Within PBEsol ΔSCF on r²SCAN+rVV10 geometries, a surface Al atom (bonded to 5 O, and to N of the adsorbate; 1.9 Å below the adsorbate-free surface's top heavy atom) beside intact adsorbed HNMe2 on amorphous Al2O3 with 7.2 OH per nm² (coverage 0.90 per nm²) (remark: one small patch, and a learned potential made the glass; the surface is metastable, as it has a lower form; its calibration, in a metal, may not carry over) is found to have a binding energy Eb of the aluminum 2p3/2 level with respect to the vacuum level of the surface without adsorbates (calibrated to one measured line) of 79.44 eV.
An In atom (bonded to 5 O at 2.07 to 2.21 Å) in amorphous-phase InGaZnO4 (quenched structure 1, no defects) was studied in r2SCAN (remark: such values missed their lab check, which had only other elements; a learned potential made the glass; the sign means little, as η is near 1), where its C_Q(¹¹⁵In) equals -164 MHz and its quadrupolar asymmetry parameter ηQ equals 0.94.
Within transition-state theory on rev-vdW-DF2//r²SCAN+rVV10, the reaction Ru(acac)2(CO)2 → C12H13O6Ru* + H* (by C-H scission; Ru(acac)2(CO)2 = bis(acetylacetonato)dicarbonylruthenium) on clean ruthenium (0001) surface (1.57 nm² slab cell, gas phase at 10 Pa) (remark: this method missed its lab check on sticking probabilities; the adsorbed molecule has a nearly broken bond; with estimated vibrations) is found to have an Arrhenius Ea of the reaction from the adsorbed state at 250 °C of 0.70 eV and a common logarithm of the forward reaction rate coefficient (per second, from the adsorbed state) at 250 °C of 5.3.
Within optB88-vdW//r²SCAN+rVV10, the reaction [C2H3O2]* + Zr(NMe2)4 → NMe2* + [C2H3O2]Zr(NMe2)3 (Zr(NMe2)4 = tetrakis(dimethylamido)zirconium) at a full inhibitor layer of acetic acid (bound by AcOH + OH* → C2H3O2* + H2O; 3.4 per nm²), less one molecule per cell, on amorphous SiO2 with 4.1 OH per nm² (1.45 nm² cell) (remark: not checked against measurements; an unconfirmed saddle; one patch of a glass that a learned potential made; the slab has a lower form) is found to have an apparent barrier (transition state vs. separated reactants) of -0.95 eV and an energy barrier with respect to the adsorbed state of 0.24 eV.
An In atom (neighbours O at 2.06, 2.09, 2.10, 2.13, 2.30 and 2.62 Å; nearest metal Ga at 2.95 Å; 4.78 Å from the defect) at an O vacancy (charge +1; the missing O was bonded to 1 In, 2 Ga and 1 Zn; nearest metals Ga at 1.8 Å, In at 1.9 Å, Ga at 2.1 Å, Zn at 2.5 Å and Zn at 3.5 Å) in amorphous In-Ga-Zn-O (In:Ga:Zn = 1:2:1) was studied in r2SCAN (remark: a learned potential made the glass; this form is never the stable one in HSE06), where its integrated s spin density within the atom's PAW sphere equals 0.001 electrons, its l = 1 projected spin population in the atom's PAW augmentation sphere equals 0.001 electrons and its on-site d spin population (PAW sphere) equals 0.000 electrons.
An O atom (in C7H6O; bonded to C, and to Si of the surface) of reacted benzaldehyde (inserted into a surface Si-Si bond) on OH- and H-passivated Si(100)-2×1 (one of each per dimer, OH lining one side of the row and H the other) (adsorbed at a surface density of 0.85 × 10¹⁴ per cm²) was studied in HSE06 ΔSCF on r²SCAN+rVV10 geometries (remark: its lab check passed, but had no case like this; other products may be lower), where its binding energy Eb of the oxygen 1s level with respect to the vacuum level of the surface without adsorbates (calibrated to one measured line) equals 536.12 eV.
the gas-phase abstraction Ru(EtCp)(dmpd) + CH3 → Ru(cyclo[C(CH2CH2)CHCHCHCH])(dmpd) + CH4 (dmpd: 2,4-dimethylpentadienyl) was studied in transition-state theory with Eckart tunneling on PW6B95-D3(BJ)//ωB97X-D3(BJ) (remark: not checked against measurements), where its decadic logarithm of the reaction rate constant in cm³ per molecule per second at 100 °C in the high-pressure limit equals -19.2, its decadic logarithm of the reaction rate constant in cm³ per molecule per second at 200 °C in the high-pressure limit equals -18.1, its decadic logarithm of the reaction rate constant in cm³ per molecule per second at 300 °C in the high-pressure limit equals -17.3 and its decadic logarithm of the reaction rate constant in cm³ per molecule per second at 400 °C in the high-pressure limit equals -16.7.
Within HSE06, ZnO (wurtzite), Li content 4.17% and B content 4.17% of cation sites (cell and ions relaxed to zero stress, one Zn44Li2B2O48 SQS cell, single ferroelectric domain) (remark: not checked against measurements) is found to have a stiffness coefficient C11 of 207 GPa, a stiffness coefficient C12 of 114 GPa, a stiffness coefficient C13 of 98 GPa, a stiffness coefficient C33 of 216 GPa and a stiffness coefficient C44 of 44 GPa.
An O atom (bonded to 1 In and 2 Ga; 3.05 Å from the defect) at an O vacancy (charge 0; the missing O was bonded to 2 In and 1 Ga; nearest metals Ga at 1.6 Å, In at 2.2 Å, In at 2.6 Å, Ga at 3.0 Å and In at 3.6 Å) in indium gallium oxide (amorphous, 3 In per 1 Ga) was studied in r2SCAN (remark: such values missed their lab check; a learned potential made the glass), where its ¹⁷O C_Q equals 5.09 MHz and its quadrupolar asymmetry parameter ηQ equals 0.12.
The reaction O-H* + Hf(MeCp)2Me(OMe) → O-Hf(MeCp)2Me* + MeOH (Hf(MeCp)2Me(OMe) = methoxo(methyl)bis(methylcyclopentadienyl)hafnium) at a full inhibitor layer of bis(dimethylamino)dimethylsilane (bound by SiMe2(NMe2)2 + H* → SiC4H12N* + C2H7N; 1.7 per nm²) on a-HfO2 with a surface OH coverage of 6.7 per nm² (1.19 nm² slab cell, gas phase at 10 Pa) was studied in transition-state theory on optB88-vdW//r²SCAN+rVV10 (remark: not checked against measurements; a product has no bond to the surface, and might desorb; a surface atom is drawn up, over an unknown barrier; from a constrained structure, not a true saddle; one patch of a glass that a learned potential made; with estimated vibrations), where its log kb (base 10, backward reaction, s⁻¹) at 250 °C equals 5.4.
Within CCSD(T)//ωB97X-D3(BJ), dissociative electron attachment to gas-phase GeHI2 yielding I⁻ and GeHI (remark: not checked against measurements) is found to have a thermochemical onset at 0 K of -1.59 eV.
the pre-reaction complex of the gas-phase ligand exchange WCl5 + SiH(CH3)3 → WHCl4 + SiCl(CH3)3 (S = 1/2) was studied in PBE0-D3(BJ)//ωB97X-D3(BJ) (remark: not checked against measurements; strong spin-orbit coupling is left out), where its enthalpy relative to the separated reactants at 298 K equals -48.7 kJ mol⁻¹.
the gas-phase reaction Al(iPr-amd)(C2H5)2 → Al(C2H5)2 + iPr-amd (iPr-amd: N,N'-diisopropylacetamidinate) was studied in PBE0-D3(BJ) (remark: not checked against measurements), where its enthalpy of reaction at 298 K equals 496.0 kJ mol⁻¹ and its reaction entropy change, ΔSr, at 298 K and 1 bar equals 218 J/(mol K).
Within r2SCAN, niobium antimonide (Nb5Sb4) [No. 87] (r2SCAN-relaxed structure) is found to have a ⟨vF⟩ of 3.80 ×10⁵ m/s.
Within a mean-field microkinetic model on RPBE//rev-vdW-DF2 (worse than guessing on published processes), the CoSi2 film grown by thermal ALD from sequential Co(CO)3(NO) and SiH2I2 exposures, in that order, on Si-terminated CoSi2(111) (doses: 10 Pa for 2 s then 100 Pa for 10 s, with 5 s purges) (remark: this model missed its lab check; the model has no sink for the precursor's carbon, so any that stays limits growth; saturation is unsure, as dense layers rebuild the surface; no growth of CoSi2; that may be false, as this functional puts deposition too far uphill) is found to have a net GPC (Co, 100 °C) of 0.00 atoms/nm², a net GPC (Si, 100 °C) of 0.00 atoms/nm², a net GPC (Co, 200 °C) of 0.00 atoms/nm², a net GPC (Si, 200 °C) of 0.00 atoms/nm², a net GPC (Co, 300 °C) of 0.00 atoms/nm² and a net GPC (Si, 300 °C) of 0.00 atoms/nm².
Within r2SCAN, the H-O pair (H_i–O_i) in β-N4Si3 [No. 176] (charge +1, C1 symmetry, atom: the defect's O, with 1 H and 1 N as neighbours) is found to have an Einstein frequency along the stiffest axis (all other atoms fixed) of 946 cm-1, a middle principal Einstein frequency of the atom with the rest of the lattice held fixed of 664 cm-1 and a single-atom vibrational frequency in the softest direction with all other atoms frozen of 359 cm-1.